Simulation summary

Calculations on the Ag_Zn defect in ordered Cd₀.₅Zn₀.₅Te (P3m1, #156) (1 in 9) with r2SCAN meta-GGA yield a substitution energy of 1.32 eV.